We ran Boltzmann equation in r2SCAN on NaDyF4 (Pnma) and found that its share of the lattice thermal conductivity that is tunnelling between modes at 300 K by the Boltzmann equation in r2SCAN is 22.00 %, its ratio of the best direction's lattice thermal conductivity to the worst's at 300 K by the Boltzmann equation in r2SCAN is 2.42, its lattice thermal conductivity in its worst direction at 300 K by the Boltzmann equation in r2SCAN is 1.25 W/(m K), its mean width of the phonons, as a share of their frequency, in r2SCAN at 300 K is 5.2 % and its mean lattice thermal conductivity in r2SCAN at 300 K is 2.05 W/(m K).